Calculated properties

When the cleavage of the Si–O bond by aqueous H2F3⁻ in the Si(OSiH3)F2-OSiH3 cluster model of SiO2 (with 3 extra explicit water molecules and 1 M etchant, via an associative route) is calculated with ωB97M-V/SMD//B3LYP-D4 (remark: this method missed its lab check), the gas-phase electronic energy term in the Gibbs free energy barrier ΔG‡ at 25 °C is -75.3 kJ mol⁻¹, the continuum solvation contribution to ΔG‡ at 25 °C is 37.0 kJ mol⁻¹, the ΔZPE term of the free-energy barrier ΔG‡ at 25 °C is 8.1 kJ mol⁻¹, the thermal enthalpy term in the activation free energy at 25 °C is -3.1 kJ mol⁻¹ and the entropic contribution (−TΔS‡) to the Gibbs free energy of activation at 25 °C is 65.6 kJ mol⁻¹.
We ran ωB97M-V/SMD//B3LYP-D4 on the ethylenediamine-assisted hydrolysis of the Si–Si bond in the silicon cluster model Si(OH)3-SiH3 in aqueous solution (with 3 extra explicit water molecules and 1 M etchant, via an associative route) (remark: this method missed its lab check) and found that its gas-phase electronic energy term in the Gibbs free energy barrier ΔG‡ at 25 °C is 68.3 kJ mol⁻¹, its continuum solvation contribution to ΔG‡ at 25 °C is -16.2 kJ mol⁻¹, its ΔZPE term of the free-energy barrier ΔG‡ at 25 °C is -6.1 kJ mol⁻¹, its thermal enthalpy term in the activation free energy at 25 °C is -4.8 kJ mol⁻¹ and its entropic contribution (−TΔS‡) to the Gibbs free energy of activation at 25 °C is 10.0 kJ mol⁻¹.
We ran ωB97M-V/SMD//B3LYP-D4 on the wet-etch step in which HF in water breaks the Si-N bond of the SiCN cluster model Si(CH3)(OH)2-NHSiH3 (with 3 extra explicit water molecules and 1 M etchant, via an associative route) (remark: this method missed its lab check; ωB97M-V's Si-N barriers are far below those from measured etch rates) and found that its gas-phase electronic energy term in the Gibbs free energy barrier ΔG‡ at 25 °C is 35.1 kJ mol⁻¹, its continuum solvation contribution to ΔG‡ at 25 °C is -49.7 kJ mol⁻¹, its ΔZPE term of the free-energy barrier ΔG‡ at 25 °C is 13.9 kJ mol⁻¹, its thermal enthalpy term in the activation free energy at 25 °C is 0.2 kJ mol⁻¹ and its entropic contribution (−TΔS‡) to the Gibbs free energy of activation at 25 °C is 49.7 kJ mol⁻¹.
When the aqueous Si(OH)2-Si + H2O reaction (Si–Si cleavage, (100)-like edge of the H-capped Si10 cage) (microsolvated by 3 additional waters, in pure water, direct adduct-free channel) is calculated with ωB97M-V/SMD//B3LYP-D4 (remark: this method missed its lab check), the gas-phase electronic energy term in the Gibbs free energy barrier ΔG‡ at 25 °C is 53.8 kJ mol⁻¹, the continuum solvation contribution to ΔG‡ at 25 °C is -28.4 kJ mol⁻¹, the ΔZPE term of the free-energy barrier ΔG‡ at 25 °C is -3.9 kJ mol⁻¹, the thermal enthalpy term in the activation free energy at 25 °C is -0.2 kJ mol⁻¹ and the entropic contribution (−TΔS‡) to the Gibbs free energy of activation at 25 °C is 44.9 kJ mol⁻¹.
We ran ωB97M-V/SMD//B3LYP-D4 on the cleavage of the Si–O bond by aqueous H2F3⁻ in the Si(OSiH3)3-OH cluster model of SiO2 (with 3 extra explicit water molecules and 1 M etchant, via an associative route) (remark: this method missed its lab check) and found that its gas-phase electronic energy term in the Gibbs free energy barrier ΔG‡ at 25 °C is -46.2 kJ mol⁻¹, its continuum solvation contribution to ΔG‡ at 25 °C is 27.6 kJ mol⁻¹, its ΔZPE term of the free-energy barrier ΔG‡ at 25 °C is 7.9 kJ mol⁻¹, its thermal enthalpy term in the activation free energy at 25 °C is -0.1 kJ mol⁻¹ and its entropic contribution (−TΔS‡) to the Gibbs free energy of activation at 25 °C is 59.1 kJ mol⁻¹.
We ran ωB97M-V/SMD//B3LYP-D4 on the aqueous oxidation of the Si-H bond of SiF3-H by H2O2 (3 further explicit waters, etchant at 1 mol/L, multistep oxidation) (remark: this method missed its lab check) and found that its gas-phase electronic energy term in the Gibbs free energy barrier ΔG‡ at 25 °C is 21.3 kJ mol⁻¹, its continuum solvation contribution to ΔG‡ at 25 °C is 12.2 kJ mol⁻¹, its ΔZPE term of the free-energy barrier ΔG‡ at 25 °C is -3.2 kJ mol⁻¹, its thermal enthalpy term in the activation free energy at 25 °C is 1.0 kJ mol⁻¹ and its entropic contribution (−TΔS‡) to the Gibbs free energy of activation at 25 °C is 46.1 kJ mol⁻¹.
When the aqueous cleavage of the Si-H bond of Si(AsH2)(SiH3)(OH)-H (a cluster model of silicon with arsenic) by HF2⁻ (with 3 extra explicit water molecules and 1 M etchant, via an associative route) is calculated with ωB97M-V/SMD//B3LYP-D4 (remark: this method missed its lab check), the gas-phase electronic energy term in the Gibbs free energy barrier ΔG‡ at 25 °C is -82.8 kJ mol⁻¹, the continuum solvation contribution to ΔG‡ at 25 °C is 81.9 kJ mol⁻¹, the ΔZPE term of the free-energy barrier ΔG‡ at 25 °C is 2.7 kJ mol⁻¹, the thermal enthalpy term in the activation free energy at 25 °C is -0.6 kJ mol⁻¹ and the entropic contribution (−TΔS‡) to the Gibbs free energy of activation at 25 °C is 55.9 kJ mol⁻¹.
When the aqueous oxidation of the Si-Ge bond of SiH(GeH3)(OH)-GeH3 (a cluster model of SiGe) by H2O2 (3 further explicit waters, etchant at 1 mol/L, multistep oxidation) is calculated with ωB97M-V/SMD//B3LYP-D4 (remark: this method missed its lab check; ωB97M-V's barriers for Ge and SiGe are far above those from measured etch rates), the gas-phase electronic energy term in the Gibbs free energy barrier ΔG‡ at 25 °C is -25.6 kJ mol⁻¹, the continuum solvation contribution to ΔG‡ at 25 °C is 62.3 kJ mol⁻¹, the ΔZPE term of the free-energy barrier ΔG‡ at 25 °C is 0.9 kJ mol⁻¹, the thermal enthalpy term in the activation free energy at 25 °C is -0.9 kJ mol⁻¹ and the entropic contribution (−TΔS‡) to the Gibbs free energy of activation at 25 °C is 54.9 kJ mol⁻¹.
When F⁻-assisted hydrolysis of the Si–O bond in Si(OH)3-OSi(OH)3 (SiO2 cluster model) in aqueous solution (with 3 extra explicit water molecules and 1 M etchant, via an associative route) is calculated with ωB97M-V/SMD//B3LYP-D4 (remark: this method missed its lab check), the gas-phase electronic energy term in the Gibbs free energy barrier ΔG‡ at 25 °C is 56.0 kJ mol⁻¹, the continuum solvation contribution to ΔG‡ at 25 °C is 6.4 kJ mol⁻¹, the ΔZPE term of the free-energy barrier ΔG‡ at 25 °C is -1.7 kJ mol⁻¹, the thermal enthalpy term in the activation free energy at 25 °C is -3.7 kJ mol⁻¹ and the entropic contribution (−TΔS‡) to the Gibbs free energy of activation at 25 °C is 7.6 kJ mol⁻¹.
When the wet-etch step in which HCl in water breaks the In-N bond of the InN cluster model In(OH)2(H2O)-NHIn(OH)2(H2O) (3 extra explicit H2O, [preassociated etchant] = 1 M, via initial coordination of the entering group to the metal) is calculated with ωB97M-V/SMD//B3LYP-D4 (remark: this method missed its lab check; the metal has fewer neighbors than in many solids, so may react far more easily than its film; the metal may hold too few waters; ωB97M-V's barriers on metals are below measured ones; forms with a further bridge, which can be much lower, were left out), the gas-phase electronic energy term in the Gibbs free energy barrier ΔG‡ at 25 °C is 49.7 kJ mol⁻¹, the continuum solvation contribution to ΔG‡ at 25 °C is 14.9 kJ mol⁻¹, the ΔZPE term of the free-energy barrier ΔG‡ at 25 °C is -4.8 kJ mol⁻¹, the thermal enthalpy term in the activation free energy at 25 °C is -0.5 kJ mol⁻¹ and the entropic contribution (−TΔS‡) to the Gibbs free energy of activation at 25 °C is 0.2 kJ mol⁻¹.
We ran ωB97M-V/SMD//B3LYP-D4 on the aqueous cleavage of the Si-O bond of Si(OSiH3)2F-OSiH3 (a cluster model of SiO2) by HF with H3O⁺ (3 further explicit waters, etchant at 1 mol/L, its parts already together, associative path) (remark: this method missed its lab check) and found that its gas-phase electronic energy term in the Gibbs free energy barrier ΔG‡ at 25 °C is 8.9 kJ mol⁻¹, its continuum solvation contribution to ΔG‡ at 25 °C is -27.4 kJ mol⁻¹, its ΔZPE term of the free-energy barrier ΔG‡ at 25 °C is 17.3 kJ mol⁻¹, its thermal enthalpy term in the activation free energy at 25 °C is -3.4 kJ mol⁻¹ and its entropic contribution (−TΔS‡) to the Gibbs free energy of activation at 25 °C is 67.9 kJ mol⁻¹.
We ran ωB97M-V/SMD//B3LYP-D4 on the cleavage of the Si–O bond by aqueous OH⁻ in the Si(OSiH3)2Cl-OSiH3 cluster model of SiO2 (with 3 extra explicit water molecules and 1 M etchant, via an associative route) (remark: this method missed its lab check) and found that its gas-phase electronic energy term in the Gibbs free energy barrier ΔG‡ at 25 °C is -72.0 kJ mol⁻¹, its continuum solvation contribution to ΔG‡ at 25 °C is 56.5 kJ mol⁻¹, its ΔZPE term of the free-energy barrier ΔG‡ at 25 °C is 11.2 kJ mol⁻¹, its thermal enthalpy term in the activation free energy at 25 °C is -4.3 kJ mol⁻¹ and its entropic contribution (−TΔS‡) to the Gibbs free energy of activation at 25 °C is 68.2 kJ mol⁻¹.
We ran ωB97M-V/SMD//B3LYP-D4 on the aqueous-phase H2O2/HCl oxidation of the Si–Si bond in a SiH(SiH3)2-SiH3 cluster representing silicon (concerted oxidation pathway, 3 extra explicit waters, 1 mol L⁻¹ pre-associated etchant) (remark: this method missed its lab check) and found that its gas-phase electronic energy term in the Gibbs free energy barrier ΔG‡ at 25 °C is 71.2 kJ mol⁻¹, its continuum solvation contribution to ΔG‡ at 25 °C is 21.3 kJ mol⁻¹, its ΔZPE term of the free-energy barrier ΔG‡ at 25 °C is -2.5 kJ mol⁻¹, its thermal enthalpy term in the activation free energy at 25 °C is 1.1 kJ mol⁻¹ and its entropic contribution (−TΔS‡) to the Gibbs free energy of activation at 25 °C is 51.9 kJ mol⁻¹.
We ran ωB97M-V/SMD//B3LYP-D4 on the aqueous oxidation of the Si-H bond of Si-H on the dimer of a nine-atom cage cut from Si(100) and capped with H (a cluster model of silicon) by peracetic acid (3 additional explicit water molecules, 1 M etchant, single-step oxidation) (remark: this method missed its lab check; B3LYP-D4 and ωB97M-V disagree, so the saddle may be misplaced; probably too high, as this functional overestimates saddles with a long O-O bond) and found that its gas-phase electronic energy term in the Gibbs free energy barrier ΔG‡ at 25 °C is 100.9 kJ mol⁻¹, its continuum solvation contribution to ΔG‡ at 25 °C is -4.6 kJ mol⁻¹, its ΔZPE term of the free-energy barrier ΔG‡ at 25 °C is -7.0 kJ mol⁻¹, its thermal enthalpy term in the activation free energy at 25 °C is 4.1 kJ mol⁻¹ and its entropic contribution (−TΔS‡) to the Gibbs free energy of activation at 25 °C is 46.8 kJ mol⁻¹.
When hydrolytic Si–N scission mediated by aqueous NH3 in a Si(NHSiH3)3-NH2 cluster representing silicon nitride (with 3 extra explicit water molecules and 1 M etchant, via an associative route) is calculated with ωB97M-V/SMD//B3LYP-D4 (remark: this method missed its lab check; ωB97M-V's Si-N barriers are far below those from measured etch rates), the gas-phase electronic energy term in the Gibbs free energy barrier ΔG‡ at 25 °C is 11.0 kJ mol⁻¹, the continuum solvation contribution to ΔG‡ at 25 °C is -15.2 kJ mol⁻¹, the ΔZPE term of the free-energy barrier ΔG‡ at 25 °C is 10.0 kJ mol⁻¹, the thermal enthalpy term in the activation free energy at 25 °C is -5.3 kJ mol⁻¹ and the entropic contribution (−TΔS‡) to the Gibbs free energy of activation at 25 °C is 67.8 kJ mol⁻¹.
When Si-Sn bond oxidation in an aqueous medium with HO2⁻ as the oxidant (SiGeSn represented by a Si(OH)3-SnH3 cluster) (reactants plus 3 explicit H2O, etchant conc. 1 M, multistep oxidative route) is calculated with ωB97M-V/SMD//B3LYP-D4 (remark: this method missed its lab check), the gas-phase electronic energy term in the Gibbs free energy barrier ΔG‡ at 25 °C is 22.7 kJ mol⁻¹, the continuum solvation contribution to ΔG‡ at 25 °C is 6.0 kJ mol⁻¹, the ΔZPE term of the free-energy barrier ΔG‡ at 25 °C is 2.3 kJ mol⁻¹, the thermal enthalpy term in the activation free energy at 25 °C is -3.6 kJ mol⁻¹ and the entropic contribution (−TΔS‡) to the Gibbs free energy of activation at 25 °C is 9.6 kJ mol⁻¹.